formula  case  functional  remark  initial-state O 1s binding energy relative to the average for oxygen in the defect-free film [eV]  O 1s binding energy shift without final-state effects, relative to the same atom in the absence of the defect [eV]
amorphous multicomponent oxide with In, Ga and Zn cations in a mole ratio of 2:1:3  O atom (bonded to 2 In and 2 Zn; 3.70 Å from the defect) at an O vacancy (charge +2; the missing O was bonded to 3 In and 1 Zn; nearest metals Zn at 2.1 Å, In at 2.2 Å, In at 2.4 Å, In at 2.6 Å and In at 3.5 Å)  DFT (r2SCAN)  not checked against measurements; a learned potential made the glass; includes a lasting rearrangement of the glass; without the cell's charged background, about 0.2 eV higher per unit of positive charge; with the core hole its sign may differ  0.30  0.14
amorphous oxide of Ga and Zn in the atomic ratio 1:1  O atom (bonded to 2 Ga and 1 Zn; 2.71 Å from the defect) at an O vacancy holding one H (charge +1; as H on metal; the missing O was bonded to 2 Ga and 1 Zn; nearest metals Ga at 1.5 Å, Ga at 2.1 Å, Zn at 2.3 Å, Ga at 3.3 Å and Ga at 3.4 Å)  DFT (r2SCAN)  not checked against measurements; a learned potential made the glass; without the cell's charged background, about 0.2 eV higher per unit of positive charge; with the core hole its sign may differ  -0.07  0.14